DFT results

We ran scalar-relativistic PBE0 on a pair of neutral Ca and Sn atoms in vacuum (lowest electronic state obtained, classical binary collision, repulsive part of the potential only, energy in the centre-of-mass frame) (remark: not checked against measurements) and found that its MTCS at 100 eV is 4.70 Å², its MTCS at 300 eV is 2.76 Å², its MTCS at 1000 eV is 1.42 Å² and its MTCS at 3000 eV is 0.707 Å².
We ran r2SCAN+rVV10 on the planar-constrained layered hexagonal phase of Al₀.₆₇Sc₀.₃₃N with 8.33% of the cations replaced by Be and 8.33% of the anions by O (fully relaxed Al₂₈Sc₁₆Be₄N₄₄O₄ supercell, one special quasi-random structure) (remark: not checked against measurements) and found that its a-axis lattice parameter is 3.387 Å and its c lattice parameter is 4.331 Å.
When F_O in a-Ga₂O₃ (O site, d(Ga–O) = 1.82, 1.91, 1.95 Å in the defect-free cell, EF = E_CBM, chemical potentials from ½F₂ and ½O₂) is calculated with r²SCAN (remark: a learned potential made the glass; not checked against measurements; one site in one model), the defect formation energy, q = +1 is -0.55 eV.
When cation-substituted wurtzite AlN with 12.5 Mg and 12.5 Hf atoms per 100 cation sites and the dopants filling neighboring c-plane layers one at a time (supercell of Al₃₆Mg₆Hf₆N₄₈, σij = 0 for all components) is calculated with r2SCAN+rVV10, the Mg effective coordination number is 3.9, the mean bond length at Mg sites is 2.014 Å, the Al effective coordination number is 4.0, the mean bond length at Al sites is 1.910 Å, the Hf effective coordination number is 3.9 and the mean bond length at Hf sites is 2.006 Å.
When the W interstitial (Wᵢ) in zinc blende Ge₀.₅Si₀.₅ (F-43m) (ordered host, 1×10²⁰ defects per cm³ in charge state 0) is calculated with r2SCAN + T-matrix and Boltzmann transport (remark: this method missed its lab check; the real, disordered material conducts heat much less well), the κL (300 K, massless defect, IFC perturbation only) is 57.5 W m⁻¹ K⁻¹.
When the gas-phase dissociation Si(vinyl)Cl3 → Si(vinyl)Cl2 + Cl is calculated with ωB97M-V//ωB97X-D3(BJ) (remark: not checked against measurements), the bond dissociation energy at 0 K is 4.82 eV.
We ran rev-vdW-DF2 on the elementary step SiH₂OH* + * → SiH₂* + OH* on Ru(0001) (remark: the barrier may be far too high, as the path may not begin at the reactant's lowest pose) and found that its stretched O-Si bond length in the TS geometry (bond breaking) is 2.73 Å, its absolute value of the transition-state imaginary frequency, frozen slab is 77 cm^-1, its net Bader charge on the adsorbate in the activated complex is -0.09 e and its ZPE correction to Ea,fwd is 0.01 eV.
We ran LC-ωPBE-D3(BJ)/SMD//B3LYP-D4 on Al–O bond cleavage in the aluminum silicate cluster model [Al(OH)₃–OSi(OH)₃]⁻ by aqueous HCl (route starting with metal binding of the new group, in 1 M pre-associated etchant with 3 extra explicit solvent waters) (remark: this method missed its lab check; the change with temperature is unreliable; the metal has fewer neighbors than in many solids, so may react far more easily than its film; the metal may hold too few waters; ωB97M-V's barriers on metals are below measured ones; forms with a further bridge, which can be much lower, were left out) and found that its log10 k (Eyring, per bond, k in s⁻¹, 80 °C, 1 M preassociated etchant) is 5.3.
We ran r²SCAN on an O vacancy with added 2 H near the interface of nitrided SiO2 on the polar faces of 4H-SiC (0.9 Å into the amorphous SiO2 from interface 1, the Si face, (0001), of 4H-SiC against nitrided SiO2) (remark: one site in one model; one charge is only metastable; the same calculation in HSE06 missed its lab check) and found that its +1/0 CTL referenced to the 4H-SiC VBM is -0.64 eV.
We ran r²SCAN on an Al self-interstitial (Alᵢ) in Al3 Li1 (Pm-3m) (remark: not checked against measurements; its lowest form is Al on Li's site plus Li interstitial) and found that its effective energy of formation of the defect at 300 °C, stoichiometric crystal is 2.36 eV and its association energy (positive = bound) for Al on Li's site and Li interstitial is 0.03 eV.
When the cleavage of the Ti–O bond by aqueous HF₂⁻ in the Ti(OH)₂F-OTi(OH)₃ cluster model of TiO₂ (3 additional explicit waters, etchant concentration 1 mol L⁻¹, via initial coordination of the entering ligand to the metal, not the lowest route located) is calculated with ωB97M-V/C-PCM//B3LYP-D4 (remark: this method missed its lab check; the metal has fewer neighbors than in many solids, so may react far more easily than its film; the metal may hold too few waters; ωB97M-V's barriers on metals are below measured ones; forms with a further bridge, which can be much lower, were left out), the Gibbs free energy barrier at 25 °C (largest rise from the reactants or any preceding minimum) is 74.4 kJ/mol.
We ran r²SCAN on an O atom (neighbours Ga at 1.83 Å (which has 4 O), Ga at 1.92 Å (4 O), In at 2.06 Å (5 O); 1.38 Å from the defect) at an O vacancy (charge +2; the missing O was bonded to 1 In, 2 Ga and 1 Zn; nearest metals Ga at 2.1 Å, Ga at 2.2 Å, In at 2.5 Å, Zn at 2.8 Å and Ga at 3.7 Å) in amorphous InGaZnO4 of low density (5.53 g/cm³) (remark: not checked against measurements; a learned potential made the glass; without the cell's charged background, about 0.2 eV higher per unit of positive charge; with the core hole its sign may differ) and found that its initial-state O 1s core-level binding energy shift relative to the O average in the defect-free film is 0.67 eV and its initial-state O 1s core-level binding energy shift relative to the same atom in the defect-free structure is 0.96 eV.